Computed values

With r2SCAN + T-matrix, we obtain for the point defect Ge$_{Si}$ in beta-Si$_{3}$N$_{4}$ (charge state -2, Ge relaxed off-center, resembling an interstitial–vacancy pair) (remark: not checked against measurements; the defect's scattering is probably a little low; a weak resonance can come from the cell's size; this method makes the pure crystal's conductivity far too high) a ν$_{res}$ for phonon scattering of 4.1 THz.
Calculations on interstitial P in 3C-SiC in F-43m (charge +5) with PBEsol (partly with r2SCAN force constants) + T-matrix (remark: not checked against measurements; the defect's scattering is probably a little low; a weak resonance can come from the cell's size) yield a ν$_{res}$ for phonon scattering of 4.4 THz.
Calculations on Bi on Ga's site in zinc-blende GaAs in F-43m (neutral) with r2SCAN + T-matrix (remark: not checked against measurements) yield a ν$_{res}$ for phonon scattering of 1.2 THz.
Calculations on the point defect Fe$_{Ge}$ in zinc-blende GeSi (ordered cell, defect charge -1, 1 unpaired spin) with PBEsol (partly with r2SCAN force constants) + T-matrix (remark: not checked against measurements; leaves out scattering by the defect's spin or reorientation; rough, as its electronic state depends on the k-points; the real, disordered material conducts heat much less well) yield a ν$_{res}$ for phonon scattering of 1.4 THz.
With HSE06 (partly with r2SCAN force constants) + T-matrix, we obtain for Ni on B's site in BN in F-43m (neutral, 3 unpaired electrons) (remark: not checked against measurements; leaves out scattering by the defect's spin or reorientation; from a small supercell, whose images affect the defect strongly) a ν$_{res}$ for phonon scattering of 7.4 THz.
With PBEsol (partly with r2SCAN force constants) + T-matrix, we obtain for the point defect N$_{Si}$ in c-Si (charge state -1, N relaxed off-center) (remark: not checked against measurements; from a small supercell, whose images affect the defect strongly; sensitive to a small gap between the defect's levels) a ν$_{res}$ for phonon scattering of 2.4 THz.
Calculations on the point defect P$_{O}$ in ZnInGaO$_{4}$ (zinc indium gallium oxide) in R3m (ordered configuration, O site with Ga_3Zn_1 coordination, +1 charge state, with off-site relaxation of P) with PBEsol (partly with r2SCAN force constants) + T-matrix (remark: not checked against measurements; the defect's scattering is probably a little low; a weak resonance can come from the cell's size; the real, disordered material conducts heat much less well) yield a ν$_{res}$ for phonon scattering of 2.1 THz.
Calculations on the point defect In$_{Al}$ in B3 AlP (charge-neutral) with r2SCAN + T-matrix (remark: not checked against measurements) yield a ν$_{res}$ for phonon scattering of 2.4 THz.
Calculations on Ga on In's site in zinc-blende InP in F-43m (neutral) with HSE06 (partly with r2SCAN force constants) + T-matrix (remark: not checked against measurements) yield a ν$_{res}$ for phonon scattering of 3.0 THz.
Calculations on the point defect Mo$_{B}$ in zinc-blende BAs (charge state -1) with PBEsol (partly with r2SCAN force constants) + T-matrix (remark: not checked against measurements; from a small supercell, whose images affect the defect strongly) yield a ν$_{res}$ for phonon scattering of 2.8 THz.
With HSE06 (partly with r2SCAN force constants) + T-matrix, we obtain for the point defect B$_{N}$ in w-AlN (charge state -2) (remark: not checked against measurements; the defect's scattering is probably a little low; a weak resonance can come from the cell's size; the change in the bonds probably reaches beyond the atoms calculated) a ν$_{res}$ for phonon scattering of 4.0 THz.
With HSE06 (partly with r2SCAN force constants) + T-matrix, we obtain for the point defect In$_{Al}$ in α-Al$_{2}$O$_{3}$ (charge state -2, In relaxed off-center) (remark: not checked against measurements; the defect's scattering is probably a little low; a weak resonance can come from the cell's size) a ν$_{res}$ for phonon scattering of 3.2 THz.
With r2SCAN + T-matrix, we obtain for the point defect Si$_{Ge}$ in diamond-cubic Ge in Fd$\bar{3}$m (charge-neutral) (remark: not checked against measurements) a ν$_{res}$ for phonon scattering of 3.7 THz.
With HSE06 (partly with r2SCAN force constants) + T-matrix, we obtain for the point defect B$_{Mg}$ in MgO (magnesium oxide) in Fm$\bar{3}$m (charge state -1, B relaxed off-center) (remark: not checked against measurements; the defect's scattering is probably a little low; a weak resonance can come from the cell's size) a ν$_{res}$ for phonon scattering of 4.7 THz.
Calculations on K on C's site in C in Fd-3m (charge +1, 2 unpaired electrons) with PBEsol (partly with r2SCAN force constants) + T-matrix (remark: not checked against measurements; leaves out scattering by the defect's spin or reorientation; from a small supercell, whose images affect the defect strongly; rough, as it relaxed to another structure than r2SCAN's; that move may be an artifact of one k-point; rough, as its distortion may be an artifact of one k-point) yield a ν$_{res}$ for phonon scattering of 6.0 THz.
Calculations on the point defect Pb$_{Ga}$ in hexagonal GaN (charge state +1) with HSE06 (partly with r2SCAN force constants) + T-matrix (remark: not checked against measurements; the defect's scattering is probably a little low; a weak resonance can come from the cell's size; from a small supercell, whose images affect the defect strongly) yield a ν$_{res}$ for phonon scattering of 2.8 THz.
With PBEsol (partly with r2SCAN force constants) + T-matrix, we obtain for the point defect F$_{P}$ in cubic BP (charge-neutral defect, F displaced from the lattice site after relaxation) (remark: not checked against measurements; from a small supercell, whose images affect the defect strongly) a ν$_{res}$ for phonon scattering of 4.2 THz.